Sr2NiO4 in I4/mmm, no. 139 / r2SCAN, harmonic / lowest Γ-point optical phonon frequency (r2SCAN, negative if imaginary): 130 1/cm / maximum Γ-point phonon frequency ω_max (r²SCAN, no non-analytic term correction): 501 1/cm / lowest wavenumber of the cell-doubling phonons calculated with r2SCAN (negative if imaginary): -86 1/cm / softest unstable phonon frequency calculated with the r2SCAN functional (negative, or 0 if there is none): -86 1/cm / maximum phonon frequency (r2SCAN): 578 1/cm
CsTa28Nb16Bi8 in P4/mmm, no. 123, element: Cs / r2SCAN, harmonic / lowest Γ-point optical phonon frequency (r2SCAN, negative if imaginary): 17 1/cm / maximum Γ-point phonon frequency ω_max (r²SCAN, no non-analytic term correction): 229 1/cm / lowest wavenumber of the cell-doubling phonons calculated with r2SCAN (negative if imaginary): 4 1/cm / softest unstable phonon frequency calculated with the r2SCAN functional (negative, or 0 if there is none): 0 1/cm / maximum phonon frequency (r2SCAN): 230 1/cm / first moment of the normalized r2SCAN phonon density of states: 124 1/cm
K2PdS in Cmcm, no. 63 / r2SCAN, harmonic / lowest Γ-point optical phonon frequency (r2SCAN, negative if imaginary): 75 1/cm / maximum Γ-point phonon frequency ω_max (r²SCAN, no non-analytic term correction): 283 1/cm / lowest wavenumber of the cell-doubling phonons calculated with r2SCAN (negative if imaginary): 41 1/cm / softest unstable phonon frequency calculated with the r2SCAN functional (negative, or 0 if there is none): 0 1/cm / maximum phonon frequency (r2SCAN): 286 1/cm / first moment of the normalized r2SCAN phonon density of states: 133 1/cm
ZrPtGe in F-43m / r2SCAN, harmonic / lowest Γ-point optical phonon frequency (r2SCAN, negative if imaginary): 174 1/cm / maximum Γ-point phonon frequency ω_max (r²SCAN, no non-analytic term correction): 211 1/cm / lowest wavenumber of the cell-doubling phonons calculated with r2SCAN (negative if imaginary): 82 1/cm / softest unstable phonon frequency calculated with the r2SCAN functional (negative, or 0 if there is none): 0 1/cm / maximum phonon frequency (r2SCAN): 248 1/cm / first moment of the normalized r2SCAN phonon density of states: 164 1/cm
Ca6Cd2As2S5 in R-3m, no. 166 / r2SCAN, harmonic / lowest Γ-point optical phonon frequency (r2SCAN, negative if imaginary): 45 1/cm / maximum Γ-point phonon frequency ω_max (r²SCAN, no non-analytic term correction): 318 1/cm / lowest wavenumber of the cell-doubling phonons calculated with r2SCAN (negative if imaginary): 21 1/cm / softest unstable phonon frequency calculated with the r2SCAN functional (negative, or 0 if there is none): 0 1/cm / maximum phonon frequency (r2SCAN): 323 1/cm / first moment of the normalized r2SCAN phonon density of states: 171 1/cm
Hf4SiN3 in P6_3/mmc, no. 194 / r2SCAN, harmonic / lowest Γ-point optical phonon frequency (r2SCAN, negative if imaginary): 43 1/cm / maximum Γ-point phonon frequency ω_max (r²SCAN, no non-analytic term correction): 537 1/cm / lowest wavenumber of the cell-doubling phonons calculated with r2SCAN (negative if imaginary): 25 1/cm / softest unstable phonon frequency calculated with the r2SCAN functional (negative, or 0 if there is none): 0 1/cm / maximum phonon frequency (r2SCAN): 558 1/cm / first moment of the normalized r2SCAN phonon density of states: 284 1/cm
MgTiO2 in P6_3/mmc, no. 194 / r2SCAN, harmonic / lowest Γ-point optical phonon frequency (r2SCAN, negative if imaginary): 162 1/cm / maximum Γ-point phonon frequency ω_max (r²SCAN, no non-analytic term correction): 711 1/cm / lowest wavenumber of the cell-doubling phonons calculated with r2SCAN (negative if imaginary): 94 1/cm / softest unstable phonon frequency calculated with the r2SCAN functional (negative, or 0 if there is none): 0 1/cm / maximum phonon frequency (r2SCAN): 731 1/cm / first moment of the normalized r2SCAN phonon density of states: 406 1/cm
La2TbAu2As4 in C2/m, no. 12 / r2SCAN, harmonic / lowest Γ-point optical phonon frequency (r2SCAN, negative if imaginary): 24 1/cm / maximum Γ-point phonon frequency ω_max (r²SCAN, no non-analytic term correction): 192 1/cm / lowest wavenumber of the cell-doubling phonons calculated with r2SCAN (negative if imaginary): -9 1/cm / softest unstable phonon frequency calculated with the r2SCAN functional (negative, or 0 if there is none): -9 1/cm / maximum phonon frequency (r2SCAN): 217 1/cm
Ir2Ga2Si in Pbcn, no. 60 / r2SCAN, harmonic / lowest Γ-point optical phonon frequency (r2SCAN, negative if imaginary): 47 1/cm / maximum Γ-point phonon frequency ω_max (r²SCAN, no non-analytic term correction): 464 1/cm / lowest wavenumber of the cell-doubling phonons calculated with r2SCAN (negative if imaginary): 35 1/cm / softest unstable phonon frequency calculated with the r2SCAN functional (negative, or 0 if there is none): 0 1/cm / maximum phonon frequency (r2SCAN): 464 1/cm / first moment of the normalized r2SCAN phonon density of states: 188 1/cm
BaCdH4 in Pnma, no. 62 / r2SCAN, harmonic / lowest Γ-point optical phonon frequency (r2SCAN, negative if imaginary): -38 1/cm / maximum Γ-point phonon frequency ω_max (r²SCAN, no non-analytic term correction): 1514 1/cm / lowest wavenumber of the cell-doubling phonons calculated with r2SCAN (negative if imaginary): -25 1/cm / softest unstable phonon frequency calculated with the r2SCAN functional (negative, or 0 if there is none): -38 1/cm / maximum phonon frequency (r2SCAN): 1529 1/cm
PdAg2 in C2/m / r2SCAN, harmonic / lowest Γ-point optical phonon frequency (r2SCAN, negative if imaginary): 78 1/cm / maximum Γ-point phonon frequency ω_max (r²SCAN, no non-analytic term correction): 189 1/cm / lowest wavenumber of the cell-doubling phonons calculated with r2SCAN (negative if imaginary): 44 1/cm / softest unstable phonon frequency calculated with the r2SCAN functional (negative, or 0 if there is none): 0 1/cm / maximum phonon frequency (r2SCAN): 189 1/cm / first moment of the normalized r2SCAN phonon density of states: 122 1/cm
RbCaAu2As2 in P-3m1 / r2SCAN, harmonic / lowest Γ-point optical phonon frequency (r2SCAN, negative if imaginary): 41 1/cm / maximum Γ-point phonon frequency ω_max (r²SCAN, no non-analytic term correction): 191 1/cm / lowest wavenumber of the cell-doubling phonons calculated with r2SCAN (negative if imaginary): 22 1/cm / softest unstable phonon frequency calculated with the r2SCAN functional (negative, or 0 if there is none): 0 1/cm / maximum phonon frequency (r2SCAN): 213 1/cm / first moment of the normalized r2SCAN phonon density of states: 107 1/cm
SrMn3InAl7Te16 in P1, no. 1 / harmonic phonons (r2SCAN, with PBEsol+U's Born charges) / lowest Γ-point optical phonon frequency (r2SCAN, negative if imaginary): 31 1/cm / maximum Γ-point phonon frequency ω_max (r²SCAN, no non-analytic term correction): 349 1/cm / lowest wavenumber of the cell-doubling phonons calculated with r2SCAN (negative if imaginary): 12 1/cm / softest unstable phonon frequency calculated with the r2SCAN functional (negative, or 0 if there is none): 0 1/cm / maximum phonon frequency (r2SCAN): 363 1/cm / first moment of the normalized r2SCAN phonon density of states: 147 1/cm
Sr23SiO24 in Pm / r2SCAN, harmonic / lowest Γ-point optical phonon frequency (r2SCAN, negative if imaginary): 38 1/cm / maximum Γ-point phonon frequency ω_max (r²SCAN, no non-analytic term correction): 590 1/cm / lowest wavenumber of the cell-doubling phonons calculated with r2SCAN (negative if imaginary): 18 1/cm / softest unstable phonon frequency calculated with the r2SCAN functional (negative, or 0 if there is none): 0 1/cm / maximum phonon frequency (r2SCAN): 605 1/cm / first moment of the normalized r2SCAN phonon density of states: 229 1/cm
HfTe4 in P21/m / r2SCAN+rVV10, harmonic / lowest Γ-point optical phonon frequency (r2SCAN, negative if imaginary): 31 1/cm / maximum Γ-point phonon frequency ω_max (r²SCAN, no non-analytic term correction): 213 1/cm / lowest wavenumber of the cell-doubling phonons calculated with r2SCAN (negative if imaginary): -14 1/cm / softest unstable phonon frequency calculated with the r2SCAN functional (negative, or 0 if there is none): -14 1/cm / maximum phonon frequency (r2SCAN): 215 1/cm
CsYSc4Zr2N8 in R-3m, no. 166 / r2SCAN, harmonic / lowest Γ-point optical phonon frequency (r2SCAN, negative if imaginary): 45 1/cm / maximum Γ-point phonon frequency ω_max (r²SCAN, no non-analytic term correction): 632 1/cm / softest unstable phonon frequency calculated with the r2SCAN functional (negative, or 0 if there is none): 0 1/cm / maximum phonon frequency (r2SCAN): 651 1/cm / first moment of the normalized r2SCAN phonon density of states: 340 1/cm / upper bound over lower bound of the lowest forbidden phonon frequency range (DFT-r2SCAN, 1 if there is none): 1
Cu2NS4 in C2/m, no. 12 / r2SCAN+rVV10, harmonic / lowest Γ-point optical phonon frequency (r2SCAN, negative if imaginary): 13 1/cm / maximum Γ-point phonon frequency ω_max (r²SCAN, no non-analytic term correction): 2282 1/cm / lowest wavenumber of the cell-doubling phonons calculated with r2SCAN (negative if imaginary): 3 1/cm / softest unstable phonon frequency calculated with the r2SCAN functional (negative, or 0 if there is none): 0 1/cm / maximum phonon frequency (r2SCAN): 2282 1/cm / first moment of the normalized r2SCAN phonon density of states: 259 1/cm
Be2SbI in I-42d / r2SCAN, harmonic / lowest Γ-point optical phonon frequency (r2SCAN, negative if imaginary): 89 1/cm / maximum Γ-point phonon frequency ω_max (r²SCAN, no non-analytic term correction): 586 1/cm / lowest wavenumber of the cell-doubling phonons calculated with r2SCAN (negative if imaginary): 61 1/cm / softest unstable phonon frequency calculated with the r2SCAN functional (negative, or 0 if there is none): 0 1/cm / maximum phonon frequency (r2SCAN): 589 1/cm / first moment of the normalized r2SCAN phonon density of states: 243 1/cm
Sr6Cr2Ge3WO18 in P-3m1, no. 164 / harmonic phonons (r2SCAN, with PBEsol+U's Born charges) / lowest Γ-point optical phonon frequency (r2SCAN, negative if imaginary): -16 1/cm / maximum Γ-point phonon frequency ω_max (r²SCAN, no non-analytic term correction): 866 1/cm / lowest wavenumber of the cell-doubling phonons calculated with r2SCAN (negative if imaginary): 49 1/cm / maximum phonon frequency (r2SCAN): 866 1/cm
TaTe4 in P4/ncc / r2SCAN+rVV10, harmonic / lowest Γ-point optical phonon frequency (r2SCAN, negative if imaginary): 23 1/cm / maximum Γ-point phonon frequency ω_max (r²SCAN, no non-analytic term correction): 185 1/cm / lowest wavenumber of the cell-doubling phonons calculated with r2SCAN (negative if imaginary): 12 1/cm / softest unstable phonon frequency calculated with the r2SCAN functional (negative, or 0 if there is none): 0 1/cm / maximum phonon frequency (r2SCAN): 187 1/cm / first moment of the normalized r2SCAN phonon density of states: 116 1/cm
BeThN2 in P2_1/m, no. 11 / r2SCAN, harmonic / lowest Γ-point optical phonon frequency (r2SCAN, negative if imaginary): -136 1/cm / maximum Γ-point phonon frequency ω_max (r²SCAN, no non-analytic term correction): 1028 1/cm / lowest wavenumber of the cell-doubling phonons calculated with r2SCAN (negative if imaginary): -130 1/cm / softest unstable phonon frequency calculated with the r2SCAN functional (negative, or 0 if there is none): -136 1/cm / maximum phonon frequency (r2SCAN): 1085 1/cm
NdSc7Hf8N16 in R-3m, no. 166, element: Nd / r2SCAN, harmonic / lowest Γ-point optical phonon frequency (r2SCAN, negative if imaginary): 88 1/cm / maximum Γ-point phonon frequency ω_max (r²SCAN, no non-analytic term correction): 660 1/cm / lowest wavenumber of the cell-doubling phonons calculated with r2SCAN (negative if imaginary): 62 1/cm / softest unstable phonon frequency calculated with the r2SCAN functional (negative, or 0 if there is none): 0 1/cm / maximum phonon frequency (r2SCAN): 660 1/cm / first moment of the normalized r2SCAN phonon density of states: 344 1/cm
Ni8Ir18Sn in Immm, no. 71 / r2SCAN, harmonic / lowest Γ-point optical phonon frequency (r2SCAN, negative if imaginary): 82 1/cm / maximum Γ-point phonon frequency ω_max (r²SCAN, no non-analytic term correction): 243 1/cm / lowest wavenumber of the cell-doubling phonons calculated with r2SCAN (negative if imaginary): 60 1/cm / softest unstable phonon frequency calculated with the r2SCAN functional (negative, or 0 if there is none): 0 1/cm / maximum phonon frequency (r2SCAN): 243 1/cm / first moment of the normalized r2SCAN phonon density of states: 156 1/cm
SrHf12S8 in P2/m, no. 10 / r2SCAN, harmonic / lowest Γ-point optical phonon frequency (r2SCAN, negative if imaginary): 37 1/cm / maximum Γ-point phonon frequency ω_max (r²SCAN, no non-analytic term correction): 365 1/cm / lowest wavenumber of the cell-doubling phonons calculated with r2SCAN (negative if imaginary): 16 1/cm / softest unstable phonon frequency calculated with the r2SCAN functional (negative, or 0 if there is none): 0 1/cm / maximum phonon frequency (r2SCAN): 366 1/cm / first moment of the normalized r2SCAN phonon density of states: 183 1/cm
TiNiRh2 in P4_2/mmc, no. 131 / r2SCAN, harmonic / lowest Γ-point optical phonon frequency (r2SCAN, negative if imaginary): 131 1/cm / maximum Γ-point phonon frequency ω_max (r²SCAN, no non-analytic term correction): 251 1/cm / lowest wavenumber of the cell-doubling phonons calculated with r2SCAN (negative if imaginary): 75 1/cm / softest unstable phonon frequency calculated with the r2SCAN functional (negative, or 0 if there is none): 0 1/cm / maximum phonon frequency (r2SCAN): 276 1/cm / first moment of the normalized r2SCAN phonon density of states: 187 1/cm
TaGaAs in P4/nmm, no. 129 / r2SCAN, harmonic / lowest Γ-point optical phonon frequency (r2SCAN, negative if imaginary): 91 1/cm / maximum Γ-point phonon frequency ω_max (r²SCAN, no non-analytic term correction): 260 1/cm / lowest wavenumber of the cell-doubling phonons calculated with r2SCAN (negative if imaginary): 43 1/cm / softest unstable phonon frequency calculated with the r2SCAN functional (negative, or 0 if there is none): 0 1/cm / maximum phonon frequency (r2SCAN): 291 1/cm / first moment of the normalized r2SCAN phonon density of states: 167 1/cm
CsCa23Zr3TaO32 in Fmm2, no. 42 / r2SCAN, harmonic / lowest Γ-point optical phonon frequency (r2SCAN, negative if imaginary): -18 1/cm / maximum Γ-point phonon frequency ω_max (r²SCAN, no non-analytic term correction): 705 1/cm / lowest wavenumber of the cell-doubling phonons calculated with r2SCAN (negative if imaginary): -14 1/cm / softest unstable phonon frequency calculated with the r2SCAN functional (negative, or 0 if there is none): -18 1/cm / maximum phonon frequency (r2SCAN): 705 1/cm
TlMgF3 fluoroperovskite / r2SCAN, harmonic / lowest Γ-point optical phonon frequency (r2SCAN, negative if imaginary): 99 1/cm / maximum Γ-point phonon frequency ω_max (r²SCAN, no non-analytic term correction): 389 1/cm / lowest wavenumber of the cell-doubling phonons calculated with r2SCAN (negative if imaginary): 52 1/cm / softest unstable phonon frequency calculated with the r2SCAN functional (negative, or 0 if there is none): 0 1/cm / maximum phonon frequency (r2SCAN): 471 1/cm / first moment of the normalized r2SCAN phonon density of states: 224 1/cm
AgHgVO4 in C2/c, no. 15 / r2SCAN, harmonic / lowest Γ-point optical phonon frequency (r2SCAN, negative if imaginary): 27 1/cm / maximum Γ-point phonon frequency ω_max (r²SCAN, no non-analytic term correction): 867 1/cm / lowest wavenumber of the cell-doubling phonons calculated with r2SCAN (negative if imaginary): 12 1/cm / softest unstable phonon frequency calculated with the r2SCAN functional (negative, or 0 if there is none): 0 1/cm / maximum phonon frequency (r2SCAN): 920 1/cm / first moment of the normalized r2SCAN phonon density of states: 310 1/cm
Rb2Ir2PtGe3 in Cmcm / r2SCAN, harmonic / lowest Γ-point optical phonon frequency (r2SCAN, negative if imaginary): 29 1/cm / maximum Γ-point phonon frequency ω_max (r²SCAN, no non-analytic term correction): 244 1/cm / lowest wavenumber of the cell-doubling phonons calculated with r2SCAN (negative if imaginary): 13 1/cm / softest unstable phonon frequency calculated with the r2SCAN functional (negative, or 0 if there is none): 0 1/cm / maximum phonon frequency (r2SCAN): 245 1/cm / first moment of the normalized r2SCAN phonon density of states: 138 1/cm
NaLaTa2O7 in Imma, no. 74 / r2SCAN, harmonic / lowest Γ-point optical phonon frequency (r2SCAN, negative if imaginary): -37 1/cm / maximum Γ-point phonon frequency ω_max (r²SCAN, no non-analytic term correction): 890 1/cm / lowest wavenumber of the cell-doubling phonons calculated with r2SCAN (negative if imaginary): -29 1/cm / softest unstable phonon frequency calculated with the r2SCAN functional (negative, or 0 if there is none): -37 1/cm / maximum phonon frequency (r2SCAN): 897 1/cm
Sc7ZrV7O28(CO4) in Fmm2, no. 42 / r2SCAN, harmonic / lowest Γ-point optical phonon frequency (r2SCAN, negative if imaginary): 93 1/cm / maximum Γ-point phonon frequency ω_max (r²SCAN, no non-analytic term correction): 1017 1/cm / lowest wavenumber of the cell-doubling phonons calculated with r2SCAN (negative if imaginary): 61 1/cm / softest unstable phonon frequency calculated with the r2SCAN functional (negative, or 0 if there is none): 0 1/cm / maximum phonon frequency (r2SCAN): 1044 1/cm / first moment of the normalized r2SCAN phonon density of states: 419 1/cm